{"compound": "L12 AgAu3", "space_group": "Pm-3m, #221", "method": "r2SCAN", "bulk modulus [GPa]": 141}
{"compound": "C11b niobium disilicide", "method": "PW91", "formation energy [eV/atom]": -0.40, "measured": "NbSi2 (P6222): formation enthalpy -138 kJ/mol (298 K)"}
{"compound": "ScAlN2", "space_group": "R3m, #160", "system": "neutral fluorine interstitial defect (F_i), 28-site supercell, all Δμ = 0 relative to the elemental phases", "method": "PW91", "remark": "doubtful: it includes the strain energy of another functional's geometry", "formation energy [eV]": -0.78}
{"compound": "YLuSe2F2", "space_group": "R-3m, #166", "system": "zirconium at the lutetium position (ZrLu), 1 in every 4 substituted", "method": "PBEsol0", "remark": "doubtful", "net spin moment of the cell [μB]": 0.250, "largest spin moment on one atom [μB]": 0.127}